DFT results

When BeCd2Zn3Te6 [P3m1] is calculated with r2SCAN, the conduction-band effective mass is 0.12 mₑ. When In [Cmcm] is calculated with HSE06, the average DOS within approximately ±0.4 eV of the Fermi level is 0.415 states/eV per atom. We ran r2SCAN on Ag5Al [P4/mmm] (uniaxial [100] strain of +1.5%) and found that its calculated band-gap energy is 0.00 eV. When NiF3 [Pm-3m] (on the lattice of TiF3) is calculated with optB88-vdW (remark: doubtful), the average DOS within approximately ±0.2 eV of the Fermi level is 1.497 states/eV per atom and the largest atomic spin magnetic moment is 1.197 Bohr magnetons.